{"formula": "ordered Si0.5Sn0.5", "sg": "Pm-3m", "xc": "r²SCAN", "V/N [Å^3/atom]": 21.1}
{"formula": "LiAuCl2", "sg": "P3m1", "xc": "WC+SOC", "orientationally averaged effective hole mass (harmonic average) [m0]": 3.545}
{"formula": "WSe2", "case": "2D sheet", "xc": "SevenNet-0 (machine-learned potential)", "lowest ω_opt(Γ) (< 0 if imaginary) [cm⁻¹]": 115.2}
{"formula": "GaAlSb2", "sg": "R3m", "xc": "PBE", "formation energy [eV/atom]": -0.16}
{"formula": "L10 PtZn", "sg": "P4/mmm", "case": "at 6 GPa", "xc": "CHGNet 0.3.0 (machine-learned potential)", "remark": "doubtful: it relaxed to a cell whose proportions differ from the given one's by over 8%", "lowest ω_opt(Γ) (< 0 if imaginary) [cm⁻¹]": 133.1}
{"formula": "Ru4Pb3Si", "sg": "R3", "xc": "PBE", "density ρ [g cm⁻³]": 12.11, "average nearest-neighbor distance [Å]": 2.529, "lattice constant a [Å]": 7.573, "lattice parameter c [Å]": 8.727, "mean distance d_avg of the 13 nearest atoms from the Pb site [Å]": 3.045}
{"formula": "HfSi5C5Sn", "sg": "P3m1", "xc": "rev-vdW-DF2", "density ρ [g cm⁻³]": 5.429, "average nearest-neighbor distance [Å]": 1.996, "lattice constant a [Å]": 3.109, "lattice parameter c [Å]": 18.19, "average Hf-site bond length (first coordination sphere) [Å]": 2.811}
{"formula": "Hf2NSe", "sg": "Pmm2", "case": "in the Hf2NS lattice", "xc": "PBE", "calculated E_gap [eV]": 0.00}